DFT results

## silicon, Al_Si–Au_Si complex, charge -2, atom: Au with 3 Si at 2.36 Å and 1 Al at 2.47 Å, part of the defect
r2SCAN ΔSCF results
remark: such values missed their lab check, which had only other elements; the reference defect: the ground state's spin is unsure; one k-point can split like atoms by about 0.3 eV; the frozen core may make Au's shifts too large; less sure, as charge may have moved towards the hole
Au 4f core-level binding energy shift relative to substitutional Au on the Si site in charge state -1: -0.34 eV
core-hole screening contribution to the Au 4f binding-energy shift with respect to substitutional Au_Si with charge -1: 0.15 eV